Crystal & System & Functional & Magnetic moment within the GeCl's atomic spheres (at 16.56 fs) [μB] & Magnetic moment within the GeCl's atomic spheres (at 34.95 fs) [μB] & Magnetic moment within the GeCl's atomic spheres (at 56.76 fs) [μB] & Magnetic moment within the GeCl's atomic spheres (at 82.99 fs) [μB] & Magnetic moment within the GeCl's atomic spheres (at 114.25 fs) [μB] & Magnetic moment within the GeCl's atomic spheres (at 145.51 fs) [μB] \\
\hline
Cl-passivated Ge(111) (one Cl per top-layer Ge) & recoil ejection of GeCl from the surface, single trajectory, recoil energy 5.81 eV, whole GeCl group kicked along the outward surface normal, 3 Ge–Ge bonds to the surface, group's Ge atom 2.16 Å below the topmost atom, 1.25 nm² cell, 0 K & r2SCAN molecular dynamics & 0.00 & 0.00 & 0.17 & 0.09 & 0.00 & 0.00 \\